Simulation summary

Co₂SiP (space group No. 14) by r2SCAN -> magnetic moment 0.00 μB/atom
BaZrSe3 (space group Pnma) by r²SCAN+rVV10 -> magnetic moment 0.00 μB/atom
Al₄GeO₈ (space group No. 14), point defect Clᵢ by r²SCAN, against HSE06's band edges -> donor depth below E_c 2.29 eV, acceptor ionization energy 4.15 eV, energy separation between the deepest defect level and the nearest band edge 2.29 eV
Cs₂Ir₅O₁₀ (space group No. 2), (001) slab by r2SCAN -> adsorption energy of intact H₂ (r²SCAN) -0.11 eV
TiMoN₂ (space group No. 194) by r2SCAN -> shear modulus μ 139 GPa, E 364 GPa
Ba₂Zn (space group No. 139) by PBEsol -> calculated density 4.69 g/cm3, E_compound − E_competing phases -12 meV atom⁻¹, DOS at the Fermi level 1.13 per eV per atom
Na2Fe2Co5Ni3P6 (space group P-4m2) by r2SCAN -> shear modulus μ 67 GPa, E 163 GPa
GaHfSe₃ (space group No. 164) by r²SCANh -> V/N 26.2 Å³ per atom